O-precovered Ru(0001) (0.25 ML, hcp sites, 2×2), N atom (bonded to 3 Si) of intact adsorbed trisilylamine, adsorption density 0.99 nm⁻²
functional: r²SCAN on r²SCAN+rVV10 geometries
remark: at best metastable, as a reacted form is lower
ground-state QTAIM charge of N: -2.29 e
QTAIM charge of N in the presence of the core hole, including the hole's charge: -1.75 e
adsorbate's uptake of Bader electrons in response to core ionisation (overstates the charge transfer): 0.49

clean Si(001)-(2×1) surface, band of the wag of SiH2 bonded to Cl and Si (one mode per cell) at the reacting site after the step SiH3Cl(g) → SiH2Cl* + H* (at the two atoms of one dimer (bare Si and bare Si)), simulation cell of 2.4 nm²
functional: rev-vdW-DF2
remark: the product may have lower forms
harmonic wavenumber: 756 1/cm

isolated system of one neutral calcium atom and one neutral hafnium atom, lowest state found, E(AB) − E(A) − E(B)
functional: scalar-relativistic Hartree-Fock
remark: not checked against measurements; lacks spin-orbit coupling, which matters here
interatomic potential energy U(r) at r = 1.6 Å: 16.44 eV
interatomic potential energy U(r) at r = 1.8 Å: 8.683 eV
interatomic potential energy U(r) at r = 2 Å: 4.981 eV
interatomic potential energy U(r) at r = 2.2 Å: 2.937 eV
interatomic potential energy U(r) at r = 2.4 Å: 1.627 eV
interatomic potential energy U(r) at r = 2.6 Å: 0.800 eV

baddeleyite (ZrO₂), C at an interstitial site (Cᵢ), charge +1, spin 1/2, about C1 symmetry, nucleus: Zr with 7 O at 2.04 to 2.26 Å, 3.02 Å from the atom with the most spin
functional: DFT-HSE06
remark: this charge is never the stable one; the isotropic part is numerically unsure by about 3 MHz; the isotropic part lacks core polarization
⁹¹Zr isotropic hyperfine coupling constant: -19.9 MHz

wurtzite-type CoO(0001) surface with a bridging OH coverage of 5.7 nm⁻² (model of the native oxide of Co), reaction O-H* + Hf(NMe2)4 → O-Hf(NMe2)3* + HNMe2 (Hf(NMe2)4 = tetrakis(dimethylamido)hafnium) at a full inhibitor layer of butanethiol (bound by BuSH + OH* → C4H9S* + H2O; 5.7 per nm²), less one molecule per cell,, surface cell area 1.40 nm², p = 10 Pa
functional: transition-state theory on r²SCAN+rVV10
remark: not checked against measurements; from a constrained structure, not a true saddle; with estimated vibrations
activation energy of the reaction from the adsorbed state, from the local Arrhenius slope at 250 °C: 3.44 eV
log10(A / s⁻¹) for the reaction from the adsorbed state at 250 °C: 9.9
log10 of the rate constant from the adsorbed state in s⁻¹ at 250 °C: -23.2
base-10 logarithm of the reactive sticking coefficient, 250 °C: -37.9

Si(001)-(2×1):H surface, apart from the reacting sites, reaction Si2H6(g) → SiH3* + SiH3* (dissociative adsorption; SiH3 goes to the Si atom and SiH3 to the Ga atom) at the two atoms of one dimer (bare Si and bare Ga), surface supercell of 2.36 nm²
functional: transition-state theory on rev-vdW-DF2//r²SCAN+rVV10
remark: r2SCAN+rVV10 missed its lab check on barriers
log10 of the gas-surface reaction rate in s⁻¹ per free site at a reactant gas pressure of 1 Torr and 400 °C: 1.5
log10 of the gas-surface reaction rate in s⁻¹ per free site at a reactant gas pressure of 1 Torr and 600 °C: 1.7
log10 of the gas-surface reaction rate in s⁻¹ per free site at a reactant gas pressure of 1 Torr and 800 °C: 1.9
log10 of the gas-surface reaction rate in s⁻¹ per free site at a reactant gas pressure of 1 Torr and 1000 °C: 2.1
common logarithm of the rate constant in s⁻¹ for the adsorbed reactant to cross the barrier at 400 °C: 9.0
common logarithm of the rate constant in s⁻¹ for the adsorbed reactant to cross the barrier at 600 °C: 9.8

tetragonal (P42/nmc) HfO₂ doped with 12.5 at.% Si (cation basis), zero stress, one Hf₂₈Si₄O₆₄ special quasirandom structure (SQS)
functional: DFT (LDA)
remark: the same calculation in r2SCAN+rVV10 missed its lab check; the monoclinic phase is strongly distorted; the tetragonal cell is distorted, and is tetragonal only on average
energy relative to the monoclinic phase: 17.6 meV per formula unit

amorphous-phase InGaZnO₄, O atom (bonded to 3 In and 1 Zn; 3.42 Å from the defect) at an O vacancy (charge 0; the missing O was bonded to 1 Ga and 3 Zn; nearest metals Zn at 1.7 Å, Zn at 1.8 Å, Ga at 1.8 Å, Zn at 2.6 Å and In at 3.4 Å)
functional: DFT-r2SCAN
remark: such values missed their lab check; a learned potential made the glass
NQCC C_Q for ¹⁷O: -3.11 MHz
quadrupolar asymmetry: 0.36

surface step N₂H₄* + F* → NH₂NH* + HF* on an Mo(110) slab carrying 10.7 preadsorbed F atoms per nm², A = 1.12 nm²
functional: harmonic transition-state theory on rev-vdW-DF2
remark: this method missed its lab check on clean surfaces' barriers; the layer rearranges into a higher form than its reference, and a lower one may exist; the layer has a lower arrangement that the search missed
log10 k_fwd (s⁻¹ per site, unit coverages) at 200 °C: 0.3
log10 k_fwd (s⁻¹ per site, unit coverages) at 300 °C: 2.5
log10 k_fwd (s⁻¹ per site, unit coverages) at 400 °C: 4.0

N replacing O, plus added H, near the interface of an amorphous Al₂O₃ layer on amorphous InGaZnO₄, at a depth of 2.5 Å in amorphous InGaZnO₄ from interface 1
functional: DFT-HSE06
remark: one site in one model; includes a wider rearrangement of the stack; not checked against measurements
E_bind of H (isolated-atom reference, positive = stable against loss of the atom), same charge +1 with and without the atom: 3.43 eV

a-Al₂O₃ (7.2 OH/nm²), reaction O-H* + MoO2Cl2 → O-MoO2Cl* + HCl at a full inhibitor layer of trichloro(propyl)silane (bound by Si(nPr)Cl3 + H* → SiC3H7Cl2* + HCl; 2.7 per nm²), less one molecule per cell,, supercell area of 1.11 nm²
functional: r²SCAN+rVV10
remark: not checked against measurements; a higher saddle may lie on the way; one patch of a glass that a learned potential made; the slab has a lower form
transition-state level, with the zero of energy at the separated reactants: -0.37 eV
activation barrier from the adsorbed state: 0.76 eV

hexagonal calcium cadmium germanide (CaCdGe) (P6̄2m, hexagonal), relaxed using the r2SCAN functional
functional: HSE06 + Boltzmann transport with a constant mean free path
remark: the same calculation in r2SCAN missed its lab check; its Fermi surface is small, so slight doping could change this greatly; this method found a gap on its coarse mesh, which may be false; a component's sign depends on the scattering that is assumed
initial slope dρ_H/dB of the ordinary Hall resistivity for B ∥ a at 295 K (negative if electron-like): 70.6 ×10⁻¹⁰ m³/C
initial slope dρ_H/dB of the ordinary Hall resistivity at 295 K for B ∥ c (negative if electron-like): -338 ×10⁻¹⁰ m³/C
295 K ordinary Hall coeff. (low field, avg. over directions, − for electrons, + for holes): -65.5 ×10⁻¹⁰ m³/C

orthorhombic scandium silicide (ScSi) (Cmcm, orthorhombic), (1 3 0) surface plane, outer planes as cut: Si/Si/Sc/Sc at depths of 0.0/1.3/1.7/2.1 Å, axes: 4.0 × 9.9 × 3.7 Å
functional: optB88-vdW//rev-vdW-DF2
remark: not checked against measurements
WF: 5.28 eV

the gas-phase silylation Mo(CH2CHCH2)Cp(CO)2 + SiH4 → Mo(CH2CHCH2)(SiH3)(CO)2 + CpH
functional: transition-state theory with Eckart tunneling on r²SCAN-D4//ωB97X-D3(BJ)
remark: not checked against measurements
base-10 logarithm of the limiting high-pressure rate constant k∞ in cm³ molecule⁻¹ s⁻¹ at 100 °C: -45.2
base-10 logarithm of the limiting high-pressure rate constant k∞ in cm³ molecule⁻¹ s⁻¹ at 200 °C: -38.4
base-10 logarithm of the limiting high-pressure rate constant k∞ in cm³ molecule⁻¹ s⁻¹ at 300 °C: -33.9
base-10 logarithm of the limiting high-pressure rate constant k∞ in cm³ molecule⁻¹ s⁻¹ at 400 °C: -30.7

Ga-O bond breaking by HF(aq) in Ga₂O₃ modeled as a Ga(OH)F(H₂O)-OGa(OH)₂(H₂O) cluster, 3 additional explicit waters, etchant concentration 1 mol/L, via initial coordination of the entering group to the metal
functional: ωB97M-V/C-PCM//B3LYP-D4
remark: this method missed its lab check; the metal has fewer neighbors than in many solids, so may react far more easily than its film; the metal may hold too few waters; ωB97M-V's barriers on metals are below measured ones; forms with a further bridge, which can be much lower, were left out
Gibbs free energy of activation ΔG‡ at 25 °C for the greatest climb from the reactants or any previously reached minimum: 41.6 kJ/mol
log10 of the per-bond transition state theory rate in s⁻¹ at 25 °C in 1 M etchant: 5.5

low quartz (SiO₂), H–Mg defect pair (Hᵢ–Mg_Si), in the q = -1 charge state
functional: DFT-r2SCAN
Bader charge on a single O atom at 3.2 Å from the defect centre: -1.62 e
Bader charge on a single O atom at 3.4 Å from the defect centre: -1.62 e
Bader charge on a single Si atom at 3.5 Å from the defect centre: 3.21 e
average Bader charge of 2 O atoms 3.5 Å from the defect center: -1.62 e
Bader charge on a single Si atom at 3.6 Å from the defect centre: 3.21 e
Bader charge on a single O atom at 3.7 Å from the defect centre: -1.62 e

bare Cu(111), Cl atom (in Cl2OP; bonded to P) of reacted POCl3 (split into Cl2OP (on Cu) and Cl (on Cu)), coverage 1.14 per nm²
functional: r²SCAN on r²SCAN+rVV10 geometries
remark: other products may be lower
ground-state QTAIM charge of Cl: -0.55 e
QTAIM charge of Cl in the presence of the core hole, including the hole's charge: 0.04 e
adsorbate's uptake of Bader electrons in response to core ionisation (overstates the charge transfer): 0.66

pseudomorphic Cu overlayer on Au(111)
functional: DFT-PBEsol
remark: the same calculation in r2SCAN+rVV10 missed its lab check on wetting
energy change per atom on transferring metal from its unstrained bulk to monolayer 1 (negative when it wets): 0.48 eV
layer 2 addition energy per atom, relative to the equilibrium bulk metal: 0.17 eV
layer 3 addition energy per atom, relative to the equilibrium bulk metal: 0.24 eV
change in surface energy on adding the first monolayer, relative to the bulk metal: 1.07 J m-2
cohesive energy per atom of the first monolayer on the substrate, including film–substrate bonding, vs. free atoms (positive = bound): 3.59 eV
energy change per atom on swapping the first monolayer with the substrate's outermost layer: -0.51 eV

O-covered (8.5 atoms/nm²), Al/Ni-terminated NiAl(110) surface with one H adatom added, A = 0.94 nm²
functional: optB88-vdW//rev-vdW-DF2
remark: the same calculation in rev-vdW-DF2 missed its lab check on clean surfaces
formation energy referenced to gas-phase H₂: 0.05 eV
adsorption energy relative to that on the clean surface (positive = destabilized): 0.30 eV

one H2O molecule on free-standing monolayer h-BN with a divacancy
functional: HSE06-D3(BJ) on r²SCAN+rVV10 geometries
remark: r2SCAN+rVV10 missed its lab check on the few such cases measured; bonds of the sheet break open; one such state, which may not be the lowest
energy relative to the free gas (dissociated and chemisorbed): -9.77 eV

polar orthorhombic (Pca21) ZrO2 with Y on 9.38% of the cation sites and V on 9.38% of the cation sites, stress-free, one quasi-random Zr26Y3V3O64 cell, single domain, axis 1 the long one and 3 along the polarization as counted from fluorite
functional: DFT (LDA)
remark: not checked against measurements
piezoelectric coefficient e31: -0.55 C m⁻²
piezoelectric coefficient e32: -1.25 C m⁻²
piezoelectric coefficient e15: -0.13 C m⁻²
piezoelectric coefficient e24: 0.87 C m⁻²

amorphous oxide of In and Ga in the atomic ratio 2:1, In atom (neighbours O at 2.08, 2.17, 2.20 and 2.21 Å; nearest metal In at 3.11 Å; 1.81 Å from the defect) with the most spin in its sphere at an O vacancy (charge +1; the missing O was bonded to 2 In and 2 Ga; nearest metals In at 1.8 Å, Ga at 2.0 Å, In at 2.3 Å, Ga at 2.8 Å and Ga at 3.4 Å)
functional: LAK on r²SCAN geometries
remark: not checked against measurements; a learned potential made the glass; it may ionize in a larger cell; the isotropic part lacks core polarization; this form is never the stable one in HSE06
a_iso(¹¹⁵In): 2942 MHz
¹¹⁵In hyperfine interaction along the principal axis of weakest coupling: 2866 MHz
middle eigenvalue of the In-115 hyperfine matrix (ordered by magnitude): 2868 MHz
¹¹⁵In A-tensor principal value (largest by absolute value): 3092 MHz

F⁻-mediated splitting of Ge(SiH₃)(OH)₂-SiH₃ (SiGe model cluster) at its Ge–Si bond under aqueous conditions, 4 extra explicit H2O, [etchant] = 1 M, associative pathway
functional: ωB97M-V/C-PCM//B3LYP-D4
remark: this method missed its lab check
product-complex free energy at 25 °C, referenced to the free reactants: -7.8 kJ/mol

Σ3 (110)/(114)[1-10] asymmetric tilt grain boundary in rock-salt TiC
functional: LAK + Landauer transport
remark: the same calculation in r2SCAN missed its lab check on pure metals' clean boundaries; may depend on the cell's size
RA product: 15.5 fΩ m²
average reflection probability R for electrons incident from the (110) grain: 83.4 %
average reflection probability R for electrons incident from the (114) grain: 83.3 %
area-normalised Landauer conductance, G/A: 0.05366 ×10¹⁵ S/m²